Computed values

Within SevenNet-0 (machine-learned potential), Al2LuLaO6 in Pmma (-1.2% isotropic strain within the (010) plane) is found to have an energy relative to the unstrained cell of 3.851 meV/atom and a mean in-plane stress, positive in tension of -4.899 GPa. Within MACE-MPA-0+D3(BJ) (machine-learned potential), Sc2GeSiO7 in Cm (+1.5% isotropic strain within the (001) plane) is found to have an energy relative to the unstrained cell of 3.161 meV/atom and a mean in-plane stress, positive in tension of 2.806 GPa. Al3ScO6 in Cm (biaxially strained by +3.6% in the (100) plane, cell otherwise fixed) was studied in CHGNet 0.3.0 (machine-learned potential), where its energy relative to the unstrained cell equals 30.15 meV/atom and its mean in-plane stress, positive in tension equals 11.74 GPa. Within SevenNet-l3i5 (machine-learned potential), CeAu4Si2 in Cmmm (-3% biaxial strain in the (100) plane) is found to have an energy relative to the unstrained cell of 12.80 meV/atom and a mean in-plane stress, positive in tension of -3.877 GPa. Within PET-OMat-S+D3(BJ) (machine-learned potential), Ga4SeS3 in P3m1 (+0.5% biaxial strain in the (0001) plane) is found to have an energy relative to the unstrained cell of 0.478 meV/atom and a mean in-plane stress, positive in tension of 0.679 GPa. alpha-Ga2O3 in R-3c (+1.5% biaxial strain in the (0001) plane) was studied in PET-MAD-S 1.6 (machine-learned potential), where its energy relative to the unstrained cell equals 6.404 meV/atom and its mean in-plane stress, positive in tension equals 6.948 GPa. Within GFN1-xTB (tight binding), Bi8Te9 in R-3m (+2% biaxial strain in the (0001) plane, other dimensions held) is found to have an energy relative to the unstrained cell of 9.914 meV/atom and a mean in-plane stress, positive in tension of 2.357 GPa. Se3Cl2 in P21/c (uniaxially strained by +2.4% along [100], zero transverse strain) was studied in r2SCAN+D3(BJ), where its energy relative to the unstrained cell equals 0.786 meV/atom and its uniaxial stress, positive in tension equals 0.539 GPa. Ge2Sb2Te5 in Cm (ε_[001] = -2.4%, uniaxial) was studied in DFT-PBEsol, where its energy relative to the unstrained cell equals 4.390 meV/atom and its uniaxial stress, positive in tension equals -1.871 GPa. Within DFT-PBE, Sn5STe4 in I4/mmm (-0.75% uniaxial strain along [001]) is found to have an energy relative to the unstrained cell of 0.611 meV/atom and a uniaxial stress, positive in tension of -0.834 GPa. Within DFT (LDA), SiGe in P3m1 (biaxially strained by +3.6% in the (0001) plane, cell otherwise fixed) is found to have an energy relative to the unstrained cell of 32.66 meV/atom and a mean in-plane stress, positive in tension of 6.579 GPa. WS3 in Pm-3m (biaxially strained by +2.4% in the (111) plane, cell otherwise fixed) was studied in optB88-vdW, where its energy relative to the unstrained cell equals 17.37 meV/atom and its mean in-plane stress, positive in tension equals 4.445 GPa.